Simulation summary

We ran r2SCAN+rVV10 on free-standing 2H-WS2 monolayer with an adsorbed Si atom (remark: not checked against measurements) and found that its formation energy when neutral (from diamond-structure Si) is 3.49 eV.
When an In atom (neighbours O at 2.07, 2.08, 2.15, 2.18 and 2.36 Å; nearest metal Zn at 3.04 Å; 2.5 Å from the defect) at an O vacancy (charge +1; the missing O was bonded to 2 In and 1 Zn; nearest metals In at 2.0 Å, In at 2.5 Å, Zn at 2.7 Å, Ga at 3.3 Å and In at 3.6 Å) in low-density a-InGaZnO4 model with ρ = 4.75 g·cm⁻³ is calculated with LAK on r2SCAN geometries (remark: not checked against measurements; a learned potential made the glass; the isotropic part lacks core polarization; this form is never the stable one in HSE06), the isotropic ¹¹⁵In hyperfine coupling is -9.7 MHz, the principal ¹¹⁵In hyperfine value (smallest in size) is -3.1 MHz, the principal ¹¹⁵In hyperfine value (middle in size) is -12.5 MHz and the principal ¹¹⁵In hyperfine value (largest in size) is -13.6 MHz.
When the isolated neutral H–Fe diatomic system (lowest electronic state found, spin-unrestricted) is calculated with scalar-relativistic r2SCAN, the net number of unpaired spins (0.25 Å apart) is 3, the net number of unpaired spins (0.3 Å apart) is 3, the net number of unpaired spins (0.35 Å apart) is 3, the net number of unpaired spins (0.4 Å apart) is 3, the net number of unpaired spins (0.45 Å apart) is 3 and the net number of unpaired spins (0.5 Å apart) is 3.
We ran r2SCAN+rVV10 on an MFM capacitor at 0 V (ferroelectric: tetragonal P4mm PbTiO3 (001), both electrodes: Pt (001)) (16 cation planes thick, ending in TiO2 below and PbO above, fcc Pt strained to fit the film, abrupt single-domain model, polarized toward the top interface) (remark: not checked against measurements) and found that its out-of-plane zero-field polarization of the structure in the film's middle is 92.9 μC/cm², its electric displacement field in the film's middle is 92.8 μC/cm², its out-of-plane strain in the film's middle (relative to the bulk at the same in-plane lattice) is 0.3 % and its mean out-of-plane polar cation-anion offset in the bulk is 0.41 Å.
We ran r2SCAN with HSE06 band edges on As at an interstitial site in 3C-SiC (F-43m) (in the growth that favours it most, with chemical potentials relative to the elements of 0 eV for As) (remark: a lower state may be missing; an unsure finite-size correction; not checked against measurements) and found that its formation energy with Fermi level at valence band top (charge +3) is 5.62 eV.
When the reaction Si-H* + Ru(EtCp)(dmpd) → Si-Ru(dmpd)* + EtCpH (with further changes of bonds; Ru(EtCp)(dmpd) = (2,4-dimethylpentadienyl)(ethylcyclopentadienyl)ruthenium) on dimerized Si(100)-(2×1) surface saturated with one H atom per dimer atom (1.18 nm² cell) is calculated with optB88-vdW//r2SCAN+rVV10 (remark: r2SCAN+rVV10 missed its lab check on barriers; a lower path may exist; crowded by its periodic images; the saddle covers only part of the step), the activation barrier (from the adsorbed state) is 1.56 eV.
When La on Hf's site in monoclinic HfO2 (P21/c) (charge +1, spin 1, about C1 symmetry, nucleus: Hf with 7 O at 2.00 to 2.31 Å, 2.11 Å from the atom with the most spin) is calculated with hybrid DFT (HSE06) (remark: a lower, rearranged state exists), the net spin on the atom (in its Voronoi cell) is -0.013 electrons, the net s spin on the atom (in its PAW sphere) is -0.001 electrons and the net d spin on the atom (in its PAW sphere) is -0.013 electrons.
When a single Ru adatom on Ta(110) with Cr in a quarter of its top layer is calculated with DFT (PBEsol) (remark: the added element's arrangement is assumed), the distance to the nearest Cr atom (at its lowest site) is 2.21 Å, the height above the clean surface's outermost atom (at its lowest site) is 1.52 Å, the Bader charge (at its lowest site) is -0.85 e and the magnitude of its Hirshfeld spin moment (at its lowest site) is 0.00 μB.
We ran PBEsol on HSE06 geometries on an O vacancy (charge 0; 5.5 Å into the amorphous HfO2 from the interface; nearest its centre are Hf at 2.0 Å, Hf at 2.1 Å and Hf at 2.2 Å) in a stack of amorphous HfO2 on amorphous SiO2 (remark: atoms' shifts narrowly missed their lab check; one small model of the interface) and found that its initial-state Hf 4f binding-energy shift caused by the defect (one atom 2.0 Å from the defect's centre) is -0.12 eV, its initial-state Hf 4f binding-energy shift caused by the defect (one atom 2.1 Å from the defect's centre) is -0.34 eV, its initial-state Hf 4f binding-energy shift caused by the defect (one atom 2.2 Å from the defect's centre) is -0.04 eV, its initial-state O 1s binding-energy shift caused by the defect (one atom 2.4 Å from the defect's centre) is 0.23 eV, its initial-state O 1s binding-energy shift caused by the defect (one atom 2.6 Å from the defect's centre) is 0.13 eV and its initial-state O 1s binding-energy shift caused by the defect (one atom 2.7 Å from the defect's centre, the lower in value of 2 sorts there) is -0.03 eV.
We ran HSE06 on r2SCAN+rVV10 geometries on polar orthorhombic Hf0.5Zr0.5O2 (space group 29) with cation-site La at 6.25% and compensating O vacancies on 1.56% of the O sublattice ((111) film at -1% biaxial strain, one quasi-random Hf15Zr15La2O63 cell, uniform polarization reversal through the tetragonal structure) (remark: not checked against measurements; the tetragonal structure is distorted) and found that its switching barrier is 60.2 meV per formula unit.
When the (111) generalized stacking fault at the midpoint of the 1/6[11-2] shear in an fcc Al0.917Mg0.083 random solid solution (without segregation) is calculated with RPBE on r2SCAN geometries (remark: not checked against measurements), the generalized stacking fault energy is 136 mJ/m².
We ran DD-RSH-CAM on O at an interstitial site in cristobalite-like GeSe2 (I-42d) (remark: the guest may have taken a host atom's site) and found that its distance from the O atom to its nearest neighbour, Ge (charge 0) is 1.77 Å.
We ran transition-state theory with Eckart tunneling on CCSD(T)//ωB97X-D3(BJ) on the gas-phase reaction of TiF4 with HN(CH3)2 to form Ti(N(CH3)2)F3 by proton transfer and HF elimination (remark: the same calculation in ωB97M-V missed its lab check on rates; its basis overbinds saddles with such heavy atoms, so the barrier is probably too low) and found that its log10 of the rate constant in cm³ molecule⁻¹ s⁻¹ (100 °C, high-pressure limit) is -21.1, its log10 of the rate constant in cm³ molecule⁻¹ s⁻¹ (200 °C, high-pressure limit) is -19.5, its log10 of the rate constant in cm³ molecule⁻¹ s⁻¹ (300 °C, high-pressure limit) is -18.5 and its log10 of the rate constant in cm³ molecule⁻¹ s⁻¹ (400 °C, high-pressure limit) is -17.7.
When the gas-phase dissociative electron attachment e⁻ + GaMe(OMe)2 → Ga(OMe)2 + CH3⁻ is calculated with CCSD(T)//ωB97X-D3(BJ) (remark: not checked against measurements), the thermochemical threshold energy at 0 K is 3.26 eV.
When MoCl5 adsorbed on a full inhibitor layer of benzenethiol (bound by PhSH → C6H5S* + ½ H2; 2.8 per nm²), less one molecule per cell, on bare TiN(100) (1.78 nm² cell, gas at 10 Pa) is calculated with transition-state theory on rev-vdW-DF2//r2SCAN+rVV10 (remark: not checked against measurements; the inhibitors move aside, over an unknown barrier; with estimated vibrations), the log10 of the equilibrium fractional coverage by the intact molecule, ignoring reactions (400 °C) is 0.0.
When an O atom (neighbours Zn at 1.99 Å (which has 4 O), Zn at 2.01 Å (4 O), In at 2.13 Å (6 O), In at 2.24 Å (5 O); 3.48 Å from the defect) at an O vacancy holding one H (charge 0; as H on metal; the missing O was bonded to 2 In, 1 Ga and 1 Zn; nearest metals In at 1.7 Å, In at 1.8 Å, Ga at 2.5 Å, Zn at 2.6 Å and Zn at 3.2 Å) in non-crystalline In–Ga–Zn oxide with [In]:[Ga]:[Zn] = 2:1:3 is calculated with DFT (r2SCAN) (remark: a learned potential made the glass; this form is never the stable one in HSE06), the net s spin on the atom (in its PAW sphere) is 0.003 electrons and the net p spin on the atom (in its PAW sphere) is 0.049 electrons.